DFT results

compound  symmetry  system  theory  remark  result
Ga3AlN3As  #6  neutral V_Ga (site 1 of 6), 32-atom cell  DFT (r2SCAN)  -  density of states N(E) averaged over approximately E_F ± 0.4 eV 0.115 states/eV per atom
Ti2Co4Al3  P-3m1  -  vdW-DF-C09  -  density of states N(E) averaged over approximately E_F ± 0.4 eV 0.864 states/eV per atom; spin polarisation in the vicinity of the Fermi level -0.53 %; maximum atom-resolved spin moment 0.139 Bohr magnetons
Cr3Si  Pm-3n  Y substituting for Cr, 1 in 24  DFT (LDA)  -  density of states N(E) averaged over approximately E_F ± 0.4 eV 0.704 states/eV per atom
tetragonal SrCuO2  -  Al_Cu, 25% Al  LAK  doubtful: the average over energy may be far from the value at the Fermi level itself, and can even change the other way  density of states N(E) averaged over approximately E_F ± 0.4 eV 0.139 states/eV per atom
Nb3WSeTe7  #8  Sb_Nb (site 2 of 3), 1 in 9  hybrid DFT (HSE06)  -  density of states N(E) averaged over approximately E_F ± 0.4 eV 0.464 states/eV per atom
Sr2ScTiO6  #225  -  DFT (LDA)  -  density of states N(E) averaged over approximately E_F ± 0.4 eV 0.546 states/eV per atom
Mo2Mn2VCo  #12  -  r2SCAN+rVV10  -  density of states N(E) averaged over approximately E_F ± 0.4 eV 1.119 states/eV per atom; energy relative to the composition-weighted average of Mo2Mn3Co and Mo2V3Co in their R-3m forms -44.48 meV per atom
Mg5Pt4Zn4  #2  neutral V_Pt, 26-atom cell  DFT (PBEsol)  -  density of states N(E) averaged over approximately E_F ± 0.4 eV 0.303 states/eV per atom
CaZnGe  #194  -  DFT (r2SCAN)  -  density of states N(E) averaged over approximately E_F ± 0.4 eV 0.233 states/eV per atom
Ta2V3W  R-3m  neutral Ta vacancy, 24-atom cell  hybrid DFT (HSE06)  -  density of states N(E) averaged over approximately E_F ± 0.4 eV 0.711 states/eV per atom
ScHfSb  #129  neutral Sb_Sc, 24-atom cell  TM  -  density of states N(E) averaged over approximately E_F ± 0.4 eV 0.808 states/eV per atom
Ti12Hf3In  Imm2  -  DFT (r2SCAN)  -  density of states N(E) averaged over approximately E_F ± 0.4 eV 1.098 states/eV per atom; energy relative to the composition-weighted average of Ti3In and Ti3Hf in their P63/mmc forms 21.21 meV per atom